[ωB97M-V/SMD//B3LYP-D4 with no outer waters] uncharged aqueous species [Zr(CO3)(OH)2(H2O)3], pentagonal bipyramidal, singlet, ligand bound by 2 O; ligand, in any protonation state: carbonate: HOMO energy = -10.212 eV, ε_LUMO (orbital may be diffuse) = 0.548 eV, solvation energy from a continuum solvent model = -276.6 kJ/mol, molecular electric dipole moment = 21.64 D
[ωB97M-V/SMD//B3LYP-D4 with no outer waters] [Ge(C6H4O2)(OH)3]⁻ anion in water, trigonal bipyramidal, singlet, ligand bound by 2 phenolic O; ligand, in any protonation state: catecholate: HOMO energy = -7.762 eV, ε_LUMO (orbital may be diffuse) = 0.748 eV, solvation energy from a continuum solvent model = -251.0 kJ/mol, electric dipole moment μ (centre-of-mass origin) = 4.52 D
[ωB97M-V/SMD//B3LYP-D4 with no outer waters] [In(CHN4)(H2O)5]²⁺ in aqueous solution, octahedral, singlet, ligand bound by 1 ring N; ligand, in any protonation state: tetrazolate: HOMO energy = -10.799 eV, ε_LUMO (orbital may be diffuse) = -0.051 eV, solvation energy from a continuum solvent model = -1079.6 kJ/mol, electric dipole moment μ (centre-of-mass origin) = 23.40 D
[ωB97M-V/SMD//B3LYP-D4 with no outer waters] [Te(C6H5O7)(OH)4]⁻ anion in water, octahedral, singlet, ligand bound by 1 alcohol O and 1 carboxyl O, protonated at carboxyl O; ligand, in any protonation state: citrate: HOMO energy = -10.015 eV, ε_LUMO (orbital may be diffuse) = -0.627 eV, solvation energy from a continuum solvent model = -291.2 kJ/mol, electric dipole moment μ (centre-of-mass origin) = 17.10 D
[ωB97M-V/SMD//B3LYP-D4 with no outer waters] [MoF2(OH)4]²⁻ anion in water, octahedral, triplet: HOMO energy = -7.420 eV, ε_LUMO (orbital may be diffuse) = 0.777 eV, solvation energy from a continuum solvent model = -915.2 kJ/mol, electric dipole moment μ (centre-of-mass origin) = 6.61 D
[ωB97M-V/SMD//B3LYP-D4 with no outer waters] aqueous [WO2Cl2(OH)(H2O)]⁻, distorted octahedral, singlet: HOMO energy = -9.865 eV, ε_LUMO (orbital may be diffuse) = 0.259 eV, solvation energy from a continuum solvent model = -260.3 kJ/mol, electric dipole moment μ (centre-of-mass origin) = 7.20 D
[ωB97M-V/SMD//B3LYP-D4 with no outer waters] aqueous [VO(C6H7O7)(OH)(H2O)]⁺, distorted octahedral, singlet, ligand bound by 1 alcohol O and 2 carboxyl O, protonated at carboxyl O ×3; ligand, in any protonation state: citrate: HOMO energy = -10.945 eV, ε_LUMO (orbital may be diffuse) = -1.152 eV, solvation energy from a continuum solvent model = -347.3 kJ/mol, electric dipole moment μ (centre-of-mass origin) = 14.09 D
[ωB97M-V/SMD//B3LYP-D4 with no outer waters] uncharged aqueous species [Ge(C2H5O2)(OH)3], tetrahedral, singlet, ligand bound by 1 alcohol O, protonated at alcohol O; ligand, in any protonation state: ethylene glycol: HOMO energy = -10.622 eV, ε_LUMO (orbital may be diffuse) = 0.632 eV, solvation energy from a continuum solvent model = -93.1 kJ/mol, molecular electric dipole moment = 8.39 D
[ωB97M-V/SMD//B3LYP-D4 with no outer waters] aqueous [RuF(OH)5]²⁻, octahedral, triplet (remark: a species may have a lower form): HOMO energy = -8.614 eV, ε_LUMO (orbital may be diffuse) = 0.031 eV, solvation energy from a continuum solvent model = -947.4 kJ/mol, electric dipole moment μ (centre-of-mass origin) = 4.53 D
[ωB97M-V/SMD//B3LYP-D4 with no outer waters] [CoCl3(H2O)3]⁻ anion in water, distorted octahedral, quartet: HOMO energy = -9.208 eV, ε_LUMO (orbital may be diffuse) = 0.648 eV, solvation energy from a continuum solvent model = -262.6 kJ/mol, electric dipole moment μ (centre-of-mass origin) = 9.06 D
[ωB97M-V/SMD//B3LYP-D4 with no outer waters] aqueous [Cr(OH)2(H2O)4]⁺, octahedral, quartet: HOMO energy = -9.792 eV, ε_LUMO (orbital may be diffuse) = 0.478 eV, solvation energy from a continuum solvent model = -345.9 kJ/mol, electric dipole moment μ (centre-of-mass origin) = 4.57 D
[ωB97M-V/SMD//B3LYP-D4 with no outer waters] aqueous [Zr(C5H7O2)(OH)(H2O)4]²⁺, pentagonal bipyramidal, singlet, ligand bound by 2 carbonyl O; ligand, in any protonation state: acetylacetonate: HOMO energy = -9.438 eV, ε_LUMO (orbital may be diffuse) = -0.060 eV, solvation energy from a continuum solvent model = -844.7 kJ/mol, electric dipole moment μ (centre-of-mass origin) = 14.32 D
[ωB97M-V/SMD//B3LYP-D4 with no outer waters] [Al(H3SiO4)(H2O)5]²⁺ in aqueous solution, octahedral, singlet, ligand bound by 1 O, protonated at O ×3; ligand, in any protonation state: silicate: HOMO energy = -11.387 eV, ε_LUMO (orbital may be diffuse) = 0.267 eV, solvation energy from a continuum solvent model = -917.4 kJ/mol, electric dipole moment μ (centre-of-mass origin) = 15.57 D
[ωB97M-V/SMD//B3LYP-D4 with no outer waters] [La(NO3)(H2O)7]²⁺ in aqueous solution, square antiprismatic, singlet, ligand bound by 1 O; ligand, in any protonation state: nitrate: HOMO energy = -10.492 eV, ε_LUMO (orbital may be diffuse) = 0.278 eV, solvation energy from a continuum solvent model = -1065.3 kJ/mol, electric dipole moment μ (centre-of-mass origin) = 24.21 D
[ωB97M-V/SMD//B3LYP-D4 with no outer waters] uncharged aqueous species [RuF2(H2O)4], octahedral, singlet: HOMO energy = -7.382 eV, ε_LUMO (orbital may be diffuse) = 0.583 eV, solvation energy from a continuum solvent model = -214.9 kJ/mol, molecular electric dipole moment = 12.81 D
[ωB97M-V/SMD//B3LYP-D4 with no outer waters] uncharged aqueous species [Ta(O2)(OH)3(H2O)2], distorted pentagonal bipyramidal, singlet, ligand bound by 2 O; ligand, in any protonation state: peroxide: HOMO energy = -9.438 eV, ε_LUMO (orbital may be diffuse) = 0.624 eV, solvation energy from a continuum solvent model = -262.6 kJ/mol, molecular electric dipole moment = 20.00 D
[ωB97M-V/SMD//B3LYP-D4 with no outer waters] [Au(NO3)(H2O)3]²⁺ in aqueous solution, square planar, singlet, ligand bound by 1 O; ligand, in any protonation state: nitrate: HOMO energy = -11.747 eV, ε_LUMO (orbital may be diffuse) = -2.952 eV, solvation energy from a continuum solvent model = -1089.4 kJ/mol, electric dipole moment μ (centre-of-mass origin) = 14.99 D
[ωB97M-V/SMD//B3LYP-D4 with no outer waters] [TiCl(OH)4]⁻ anion in water, trigonal bipyramidal, singlet: HOMO energy = -9.763 eV, ε_LUMO (orbital may be diffuse) = 0.690 eV, solvation energy from a continuum solvent model = -249.0 kJ/mol, electric dipole moment μ (centre-of-mass origin) = 1.43 D
[ωB97M-V/SMD//B3LYP-D4 with no outer waters] [In(C2H3N3)(H2O)5]³⁺(aq), octahedral, singlet, ligand bound by 1 ring N, protonated at ring N; ligand, in any protonation state: 1,2,4-triazole: HOMO energy = -11.059 eV, ε_LUMO (orbital may be diffuse) = -0.117 eV, solvation energy from a continuum solvent model = -1783.0 kJ/mol, electric dipole moment μ (centre-of-mass origin) = 6.02 D
[ωB97M-V/SMD//B3LYP-D4 with no outer waters] [NbO(O2)(OH)3(H2O)]²⁻ anion in water, distorted pentagonal bipyramidal, singlet, ligand bound by 2 O; ligand, in any protonation state: peroxide: HOMO energy = -8.540 eV, ε_LUMO (orbital may be diffuse) = 0.916 eV, solvation energy from a continuum solvent model = -963.4 kJ/mol, electric dipole moment μ (centre-of-mass origin) = 9.11 D
[ωB97M-V/SMD//B3LYP-D4 with no outer waters] aqueous [WO2F(OH)2(H2O)]⁻, distorted octahedral, singlet: HOMO energy = -10.412 eV, ε_LUMO (orbital may be diffuse) = 0.855 eV, solvation energy from a continuum solvent model = -317.7 kJ/mol, electric dipole moment μ (centre-of-mass origin) = 8.61 D
[ωB97M-V/SMD//B3LYP-D4 with no outer waters] uncharged aqueous species [Sn(C6H4O2)(H2O)2], distorted seesaw, singlet, ligand bound by 2 phenolic O; ligand, in any protonation state: catecholate: HOMO energy = -7.614 eV, ε_LUMO (orbital may be diffuse) = 0.785 eV, solvation energy from a continuum solvent model = -101.3 kJ/mol, molecular electric dipole moment = 6.64 D
[ωB97M-V/SMD//B3LYP-D4 with no outer waters] [Sr(NH3)(H2O)8]²⁺ in aqueous solution, tricapped trigonal prismatic, singlet: HOMO energy = -10.934 eV, ε_LUMO (orbital may be diffuse) = 0.258 eV, solvation energy from a continuum solvent model = -794.2 kJ/mol, electric dipole moment μ (centre-of-mass origin) = 3.07 D
[ωB97M-V/SMD//B3LYP-D4 with no outer waters] uncharged aqueous species [VF5(H2O)], octahedral, singlet: HOMO energy = -13.131 eV, ε_LUMO (orbital may be diffuse) = -3.095 eV, solvation energy from a continuum solvent model = -44.6 kJ/mol, molecular electric dipole moment = 5.95 D
[ωB97M-V/SMD//B3LYP-D4 with no outer waters] aqueous C6H11N3O2²⁺, singlet, protonated at amine N, carboxyl O and ring N ×2; ligand, in any protonation state: L-histidinate: HOMO energy = -9.946 eV, ε_LUMO (orbital may be diffuse) = 0.711 eV, solvation energy from a continuum solvent model = -863.5 kJ/mol, electric dipole moment μ (centre-of-mass origin) = 9.39 D
[ωB97M-V/SMD//B3LYP-D4 with no outer waters] uncharged aqueous species [WOF3(H2O)2], distorted octahedral, doublet: HOMO energy = -8.134 eV, ε_LUMO (orbital may be diffuse) = 0.639 eV, solvation energy from a continuum solvent model = -163.2 kJ/mol, molecular electric dipole moment = 14.01 D
[ωB97M-V/SMD//B3LYP-D4 with no outer waters] [Mo(NH3)(OH)(H2O)4]²⁺ in aqueous solution, octahedral, quartet: HOMO energy = -8.352 eV, ε_LUMO (orbital may be diffuse) = 0.346 eV, solvation energy from a continuum solvent model = -936.1 kJ/mol, electric dipole moment μ (centre-of-mass origin) = 7.11 D
[ωB97M-V/SMD//B3LYP-D4 with no outer waters] [Fe(NH3)2(OH)(H2O)3]²⁺ in aqueous solution, octahedral, sextet: HOMO energy = -10.991 eV, ε_LUMO (orbital may be diffuse) = -1.208 eV, solvation energy from a continuum solvent model = -902.0 kJ/mol, electric dipole moment μ (centre-of-mass origin) = 6.71 D
[ωB97M-V/SMD//B3LYP-D4 with no outer waters] [Cr(C5H7O2)(H2O)4]²⁺ in aqueous solution, octahedral, quartet, ligand bound by 2 carbonyl O; ligand, in any protonation state: acetylacetonate: HOMO energy = -9.369 eV, ε_LUMO (orbital may be diffuse) = -0.347 eV, solvation energy from a continuum solvent model = -847.0 kJ/mol, electric dipole moment μ (centre-of-mass origin) = 9.54 D
[ωB97M-V/SMD//B3LYP-D4 with no outer waters] [Mn(NH3)6]²⁺ in aqueous solution, octahedral, sextet: HOMO energy = -8.356 eV, ε_LUMO (orbital may be diffuse) = 0.664 eV, solvation energy from a continuum solvent model = -755.4 kJ/mol, electric dipole moment μ (centre-of-mass origin) = 0.03 D
[ωB97M-V/SMD//B3LYP-D4 with no outer waters] [Ru(C2H3N3)(H2O)5]²⁺ in aqueous solution, octahedral, singlet, ligand bound by 1 ring N, protonated at ring N; ligand, in any protonation state: 1,2,4-triazole: HOMO energy = -8.166 eV, ε_LUMO (orbital may be diffuse) = 0.428 eV, solvation energy from a continuum solvent model = -823.2 kJ/mol, electric dipole moment μ (centre-of-mass origin) = 4.98 D
[ωB97M-V/SMD//B3LYP-D4 with no outer waters] [Co(C3H4N2)2(H2O)4]²⁺ in aqueous solution, octahedral, quartet, ligand bound by 2 ring N, protonated at ring N ×2; ligand, in any protonation state: imidazole: HOMO energy = -9.269 eV, ε_LUMO (orbital may be diffuse) = 0.493 eV, solvation energy from a continuum solvent model = -753.0 kJ/mol, electric dipole moment μ (centre-of-mass origin) = 8.17 D